When monoclinic CFe2Si2Y2 in No. 12 (under 1.5 GPa pressure) is calculated with rMS-RPBEl, the density of states within about 0.2 eV of the Fermi level is 0.436 states/eV per atom.